First-principles data

formula	space group	system	functional	remark	result
bare amorphous InGaZnO4	-	N atom (bonded to 3 Si, and to Zn of the surface) of intact adsorbed trisilylamine, coverage 0.86 per nm²	PBEsol ΔSCF on r2SCAN+rVV10 geometries	not checked against measurements; one small patch, and a learned potential made the glass; at best metastable, as a reacted form is lower	core-level N 1s binding-energy shift (relative to N bonded to 3 Si in gaseous SiH3(NSi2H6)) -0.34 eV
bare TiN(100)	-	N atom (bonded to N, and to Ti of the surface) of intact adsorbed N2O, coverage 0.86 per nm²	r2SCAN ΔSCF on r2SCAN+rVV10 geometries	not checked against measurements; at best metastable, as a reacted form is lower	core-level N 1s binding-energy shift (relative to N bonded to N in gaseous N2O, after adding the adsorbate-free surface's work function) -8.10 eV; initial-state part of the N 1s shift (relative to N bonded to N in gaseous N2O, after adding the adsorbate-free surface's work function) -2.97 eV; final-state (screening) part of the N 1s shift (relative to N bonded to N in gaseous N2O, after adding the adsorbate-free surface's work function) -5.13 eV
hydroxylated monoclinic HfO2(-111), with 2.3 terminal OH and 2.3 bridging OH per nm²	-	N atom (in C10H31N5Ta; bonded to H, 2 C and Ta; donating an H bond to O) of reacted Ta(NMe2)5 (turned into C10H31N5Ta (with H from the slab, on Hf and O)), coverage 0.76 per nm²	PBEsol ΔSCF on r2SCAN+rVV10 geometries	not checked against measurements; other products may be lower	core-level N 1s binding-energy shift (relative to N bonded to 2 C and Ta in gaseous Ta(NMe2)5, the mean over its unlike such atoms) 1.59 eV
clean c-TaN(100) with a distorted structure	-	N atom (in C2H6N; bonded to 2 C, and to Ta of the surface) of reacted SiMe3(NMe2) (split into C3H9Si (on N) and C2H6N (on Ta)), adsorbed at a surface density of 0.65 × 10¹⁴ per cm²	RPBE ΔSCF on r2SCAN+rVV10 geometries	not checked against measurements; the thin slab distorts; the surface is metastable, as it has a lower form; the slab is probably too thin, so it may be 0.4 eV off; other products may be lower	core-level N 1s binding-energy shift (relative to N bonded to 2 C and Si in gaseous SiMe3(NMe2), after adding the adsorbate-free surface's work function) -2.40 eV
amorphous SiO2 surface with Si-CH3 species at an areal density of 4.1 nm⁻²	-	N atom (in a molecule with no bond to the surface; bonded to 2 C and Zr; one of 4 alike) of intact adsorbed Zr(NMe2)4, adsorbed at a surface density of 0.69 × 10¹⁴ per cm²	r2SCAN ΔSCF on r2SCAN+rVV10 geometries	not checked against measurements; one small patch, and a learned potential made the glass	core-level N 1s binding-energy shift (relative to N bonded to 2 C and Zr in gaseous Zr(NMe2)4) -0.67 eV; initial-state part of the N 1s shift (relative to N bonded to 2 C and Zr in gaseous Zr(NMe2)4) -0.12 eV; final-state (screening) part of the N 1s shift (relative to N bonded to 2 C and Zr in gaseous Zr(NMe2)4) -0.55 eV
bare alpha-Al2O3 (0001)	-	N atom (in C4H12NSi; bonded to 2 C and Si, and to Al of the surface) of reacted SiMe2(NMe2)2 (split into C4H12NSi (on Al and O) and C2H6N (on Al)), adsorbed at a surface density of 0.73 × 10¹⁴ per cm²	HSE06 ΔSCF on r2SCAN+rVV10 geometries	not checked against measurements; other products may be lower	core-level N 1s binding-energy shift (relative to N bonded to 2 C and Si in gaseous SiMe2(NMe2)2) 1.02 eV
h-BN	-	carbon atom occupying a nitrogen lattice site, at the measured lattice, charge -1, atom: N with 3 B at 1.42 to 1.47 Å, 2.5 Å from the defect	HSE06 ΔSCF on r2SCAN geometries	such values missed their lab check	core-level N 1s binding-energy shift (relative to the perfect crystal) -1.34 eV
AlN	-	rhenium atom occupying an aluminum lattice site, charge 0, atom: N with 3 Al at 1.87 to 1.88 Å and 1 Re at 2.01 Å, 2.0 Å from the defect	PBEsol ΔSCF on r2SCAN geometries	such values missed their lab check	core-level N 1s binding-energy shift (relative to the perfect crystal) 0.16 eV
beta-Si3N4	P63/m	vacancy of Si next to interstitial H, charge -3, atom: N with 2 Si at 1.62 Å, 1.9 Å from the defect	r2SCAN ΔSCF	such values missed their lab check	core-level N 1s binding-energy shift (relative to the same site in the perfect crystal) -4.02 eV; core-level N 1s binding-energy shift (relative to the mean over N's sites in the perfect crystal) -3.92 eV; initial-state part of the N 1s shift (relative to the same site in the perfect crystal) -3.87 eV; final-state (screening) part of the N 1s shift (relative to the same site in the perfect crystal) -0.15 eV
O(2×2)/Ru(0001) surface with hcp-site O at 1/4 ML coverage	-	N atom (bonded to 2 C and Sn, and to Ru of the surface; one of 2 alike) of intact adsorbed Sn(NMe2)4, adsorbed at a surface density of 0.99 × 10¹⁴ per cm²	r2SCAN ΔSCF on r2SCAN+rVV10 geometries	not checked against measurements; at best metastable, as a reacted form is lower; a bond of the surface opens	core-level N 1s binding-energy shift (relative to N bonded to 2 C and Sn in gaseous Sn(NMe2)4, after adding the adsorbate-free surface's work function) -0.87 eV; initial-state part of the N 1s shift (relative to N bonded to 2 C and Sn in gaseous Sn(NMe2)4, after adding the adsorbate-free surface's work function) 1.77 eV; final-state (screening) part of the N 1s shift (relative to N bonded to 2 C and Sn in gaseous Sn(NMe2)4, after adding the adsorbate-free surface's work function) -2.64 eV
bare, unpassivated (001) surface of the C54 polymorph of TiSi2	-	N atom (in N2; bonded to N, and to Ti of the surface) of reacted N2O (split into N2 (on Ti) and O (on Si and Ti)), adsorbed at a surface density of 0.64 × 10¹⁴ per cm²	RPBE ΔSCF on r2SCAN+rVV10 geometries	not checked against measurements; the thin slab distorts; the surface is metastable, as it has a lower form; other products may be lower	core-level N 1s binding-energy shift (relative to N bonded to N and O in gaseous N2O, after adding the adsorbate-free surface's work function) -8.74 eV
Mo(110) (clean surface)	-	N atom (in C2H6N; bonded to 2 C, and to 2 Mo of the surface) of the adsorbed product of the step SiMe3* → SiMe2* + Me* (earlier: SiMe3(NMe2) dissociates at its bond to NMe2), adsorbed at a surface density of 0.89 × 10¹⁴ per cm²	r2SCAN ΔSCF on r2SCAN+rVV10 geometries	not checked against measurements; the product may have lower forms	core-level N 1s binding-energy shift (relative to N bonded to 2 C and Si in gaseous SiMe3(NMe2), after adding the adsorbate-free surface's work function) -0.65 eV; initial-state part of the N 1s shift (relative to N bonded to 2 C and Si in gaseous SiMe3(NMe2), after adding the adsorbate-free surface's work function) 2.29 eV; final-state (screening) part of the N 1s shift (relative to N bonded to 2 C and Si in gaseous SiMe3(NMe2), after adding the adsorbate-free surface's work function) -2.94 eV
bare Ir(111)	-	N atom (in C2H6NSi; bonded to 2 C and Si) of reacted SiH3(NMe2) (split into C2H6NSi (on Ir) and 3 × H (on Ir)), coverage 0.98 per nm²	PBEsol ΔSCF on r2SCAN+rVV10 geometries	not checked against measurements; other products may be lower	core-level N 1s binding-energy shift (relative to N bonded to 2 C and Si in gaseous SiH3(NMe2), after adding the adsorbate-free surface's work function) -0.13 eV
Si3N4 on the polar planes of Al0.25Ga0.75N	-	N atom (bonded to 3 Ga at 1.86 to 1.88 Å; 4.0 Å from the defect's centre; 0.8 Å into the Al0.25Ga0.75N from the interface at the N face (000-1) of Al0.25Ga0.75N) at a Si dangling bond (backed by three N) (charge -1; 1.0 Å into the amorphous Si3N4 from the interface at the N face (000-1) of Al0.25Ga0.75N) in a stack	r2SCAN ΔSCF on HSE06 geometries	atoms' shifts narrowly missed their lab check; one small model of the interface	core-level N 1s binding-energy shift (relative to the mean line inside the Al0.25Ga0.75N without the defect) -1.10 eV
GaN	-	nitrogen interstitial complexed with a phosphorus atom occupying a nitrogen lattice site, charge -1, atom: N with 1 P at 1.69 Å and 3 Ga at 1.83 to 2.08 Å, part of the defect	PBEsol ΔSCF on r2SCAN geometries	such values missed their lab check	core-level N 1s binding-energy shift (relative to the perfect crystal) -1.57 eV
Rh(111) (clean surface)	-	N atom (in C6H18N3Si; bonded to 2 C and Si) of reacted SiH(NMe2)3 (split into C6H18N3Si (on Rh) and H (on Rh)), adsorbed at a surface density of 1.01 × 10¹⁴ per cm²	RPBE ΔSCF on r2SCAN+rVV10 geometries	not checked against measurements; other products may be lower; the hole is probably overscreened in this small cell	core-level N 1s binding-energy shift (relative to N bonded to 2 C and Si in gaseous SiH(NMe2)3, after adding the adsorbate-free surface's work function) -0.37 eV
sandwich of non-crystalline Al2O3 between TiN(001) slabs (oxygen content raised by 5.2 atoms per nm²)	-	N atom (bonded to 1 N at 1.35 Å and 3 Ti at 1.94 to 2.20 Å; bonded to the added N; in the electrode's outer plane) at interstitial N (1.0 Å outside the electrode's outer plane) in a stack	PBEsol ΔSCF on r2SCAN geometries	atoms' shifts narrowly missed their lab check; one small model of the interface; the stack has a lower, rebuilt form; includes a wider rearrangement of the stack; atoms move off their sites	core-level N 1s binding-energy shift (relative to the same atom without the defect) 1.35 eV; initial-state part of the N 1s shift (relative to the same atom without the defect) 1.17 eV; final-state (screening) part of the N 1s shift (relative to the same atom without the defect) 0.18 eV
bixbyite In2O3	Ia-3	N on O's site next to Sn on In's site, charge 0, on the In site with 6 O at 2.18 Å, atom: N with 1 Sn at 2.07 Å and 3 In at 2.12 to 2.19 Å, part of the defect	HSE06 ΔSCF on r2SCAN geometries	such values missed their lab check	core-level N 1s binding-energy shift (relative to N on O's site at charge -1) 0.74 eV
cassiterite (SnO2)	-	niobium atom occupying a tin lattice site complexed with a nitrogen atom occupying an oxygen lattice site, charge 0, atom: N with 1 Nb at 1.86 Å and 2 Sn at 2.08 to 2.11 Å, part of the defect	HSE06 ΔSCF on r2SCAN geometries	such values missed their lab check	core-level N 1s binding-energy shift (relative to N on O's site at charge -1) 1.13 eV
amorphous HfO2 and amorphous SiO2 between TiN(001) electrodes with 1.7 more O per nm²	-	N atom (bonded to 1 Ti at 1.91 Å and 2 Hf at 1.96 to 2.07 Å; 0.1 Å from the defect's centre; 2.0 Å into the amorphous HfO2 from the electrode's outer plane) at an O vacancy (2.1 Å into the amorphous HfO2 from the electrode's outer plane) in a stack	r2SCAN ΔSCF	atoms' shifts narrowly missed their lab check; one small model of the interface; includes a wider rearrangement of the stack; atoms move off their sites	core-level N 1s binding-energy shift (relative to the same atom without the defect) -0.85 eV
TiN(001)/a-HfO2/TiN(001) stack	-	N atom (bonded to 5 Ti at 2.12 to 2.23 Å and 1 Hf at 2.16 Å; 2.9 Å from the defect's centre; in the electrode's outer plane) at an N vacancy (in the electrode's outer plane) in a stack	PBEsol ΔSCF on r2SCAN geometries	atoms' shifts narrowly missed their lab check; one small model of the interface; the stack has a lower, rebuilt form	core-level N 1s binding-energy shift (relative to the same atom without the defect) 0.20 eV; initial-state part of the N 1s shift (relative to the same atom without the defect) 0.16 eV; final-state (screening) part of the N 1s shift (relative to the same atom without the defect) 0.04 eV
bare anatase-phase TiO2 (101) substrate	-	N atom (in C2H6N; bonded to 2 C, and to Ti of the surface) of the adsorbed product of the step SiMe3(NMe2) → SiMe3* + NMe2*, adsorbed at a surface density of 0.86 × 10¹⁴ per cm²	HSE06 ΔSCF on r2SCAN+rVV10 geometries	not checked against measurements; the product may have lower forms	core-level N 1s binding-energy shift (relative to N bonded to 2 C and Si in gaseous SiMe3(NMe2)) -0.63 eV
monoclinic ZrO2	P21/c	Cl on O's site next to N on O's site, charge 0, on the O site with 3 Zr at 2.05 to 2.16 Å and the O site with 4 Zr at 2.15 to 2.27 Å, atom: N with 4 Zr at 2.12 to 2.21 Å and 4 O at 2.56 to 2.72 Å, part of the defect	r2SCAN ΔSCF	such values missed their lab check	core-level N 1s binding-energy shift (relative to N on O's site at charge -1) 0.25 eV; initial-state part of the N 1s shift (relative to N on O's site at charge -1) 0.27 eV; final-state (screening) part of the N 1s shift (relative to N on O's site at charge -1) -0.02 eV
Si3N4 on the polar planes of GaN	-	N atom (bonded to 4 Ga at 1.95 to 1.98 Å; 1.2 Å into the GaN from the interface at the Ga face (0001) of GaN) in a stack	PBEsol ΔSCF on HSE06 geometries	atoms' shifts narrowly missed their lab check; one small model of the interface	core-level N 1s binding-energy shift (relative to the mean line inside the GaN) 0.00 eV; initial-state part of the N 1s shift (relative to the mean line inside the GaN) 0.05 eV; final-state (screening) part of the N 1s shift (relative to the mean line inside the GaN) -0.05 eV
bare wurtzite ZnO(10-10)	-	N atom (in C3H8N; bonded to 2 C, and to 2 Zn of the surface) of the adsorbed product of the step Hf(NEtMe)4 → Hf(NEtMe)3* + NEtMe*, coverage 0.75 per nm²	r2SCAN ΔSCF on r2SCAN+rVV10 geometries	not checked against measurements; the product may have lower forms	core-level N 1s binding-energy shift (relative to N bonded to 2 C and Hf in gaseous Hf(NEtMe)4) 0.10 eV; initial-state part of the N 1s shift (relative to N bonded to 2 C and Hf in gaseous Hf(NEtMe)4) 1.37 eV; final-state (screening) part of the N 1s shift (relative to N bonded to 2 C and Hf in gaseous Hf(NEtMe)4) -1.27 eV
Si2N2O	Cmc21	N on O's site next to O on N's site, charge 0, atom: N with 2 Si at 1.59 to 1.63 Å, part of the defect	PBEsol ΔSCF on r2SCAN geometries	such values missed their lab check	core-level N 1s binding-energy shift (relative to the perfect crystal) -2.24 eV